Calculated properties

At the HSE06+D3(BJ) level, an O vacancy near the interface of amorphous HfO$_{2}$ on one-layer WS$_{2}$ (a-HfO$_{2}$ side, 5.2 Å from interface 1, site with 4 Hf nearest neighbors) (remark: one site in one model; one charge is only metastable; includes a wider rearrangement of the stack; not converged with the cell's size; a lower structure may be missing; this method missed its lab check; includes rebonding) shows a vertical level above valence band of monolayer WS2 (charge +1 to +2) of 0.75 eV, a lattice relaxation energy following the vertical +1 → +2 transition of 3.09 eV and a mass-weighted structural difference between the equilibrium geometries in charge states +2 and +1 of 40.0 amu^½ Å.